Formula; Functional; Result
P incorporated into Al6Ga30N36; HSE06 configuration-coordinate curves (equal parabolas), with PBE+U band edges corrected to HSE06; hole-capture barrier energy 0.00644 eV
Li–O in AlN; HSE06 configuration-coordinate curves (equal parabolas), with PBE+U band edges corrected to HSE06; hole-capture barrier energy 0.246 eV
Sr incorporated into Al4Ga26In6N36; HSE06 configuration-coordinate curves (equal parabolas), with PBE+U band edges corrected to HSE06; hole-capture barrier energy 0.131 eV
Be incorporated into GaN; VASP (PBE+U); "hole-capture barrier energy 0.0176 eV; base-10 logarithm of the hole capture coefficient -4.56 cm³/s"
Hg–S complex in Ga31In5N36; VASP (PBE+U); "hole-capture barrier energy 0.00588 eV; PL energy 1.90 eV; radiative electron capture rate constant 1.74 10⁻¹³ cm³/s"